First-principles data

## AgP$_{2}$BiTe$_{6}$, two-dimensional crystal
r2SCAN results
remark: doubtful
ionization energy: 5.50 eV

## Bi$_{2}$As$_{2}$Se$_{3}$TeS$_{2}$, two-dimensional crystal
PBEsol results
ionization energy: 5.49 eV

## Cs2Se, sheet
PBE results
ionization energy: 2.37 eV

## antimony(III) sulfide, two-dimensional crystal
HSE06@PBE results
ionization energy: 6.22 eV

## BiSbTe$_{3}$, two-dimensional crystal, -3% biaxial strain in its plane
PBE+D3 results
ionization energy: 4.94 eV

## GaGe$_{2}$SbS$_{5}$, two-dimensional crystal
AM05 results
remark: doubtful
ionization energy: 5.12 eV

## InS, sheet, +1.6% uniaxial strain in its plane, at right angles to a shortest lattice vector
PBEsol results
ionization energy: 6.35 eV

## HfSSe, two-dimensional crystal
PBE results
ionization energy: 5.85 eV

## SnSSe, two-dimensional crystal, +2.4% biaxial strain in its plane
PBE+D3(BJ) results
remark: doubtful
ionization energy: 6.23 eV

## Sb4S3SeTe2, sheet
PBE+D3(BJ) results
remark: doubtful
ionization energy: 5.09 eV

## GaSe, sheet, +1% uniaxial strain along a shortest lattice vector
r2SCAN results
ionization energy: 6.05 eV

## GeBiSbS$_{4}$, two-dimensional crystal, +0.5% biaxial strain in its plane
LDA results
remark: doubtful
ionization energy: 5.75 eV

## GaS, sheet, on the lattice of GaSe
rev-vdW-DF2 results
ionization energy: 6.04 eV

## ZrS2, sheet
PBEsol results
ionization energy: 6.85 eV

## HfZrS$_{4}$, two-dimensional crystal
PBE results
ionization energy: 6.27 eV

## SnGeO$_{2}$, two-dimensional crystal
LDA results
remark: doubtful: it relaxed to a cell whose proportions differ from the given one's by over 8%
ionization energy: 5.54 eV